- Ca2Al2Sn2O9 in Pbcn: hybrid DFT (HSE06) calculated smallest direct band-gap energy Eg,dir 4.89 eV, calculated band gap in the presence of spin-orbit coupling 4.89 eV, ρ_calc 4.64 g cm⁻³, formation energy ΔEcp relative to the most competing phases -22 meV/atom
- Sr2CaF6 in P-3m1: hybrid DFT (HSE06) calculated smallest direct band-gap energy Eg,dir 9.13 eV
- Na4TeO5 in P-1: hybrid DFT (HSE06) calculated smallest direct band-gap energy Eg,dir 4.24 eV, calculated band gap in the presence of spin-orbit coupling 4.09 eV
- Al2Ge3Se2 in R-3m: hybrid DFT (HSE06) calculated smallest direct band-gap energy Eg,dir 1.11 eV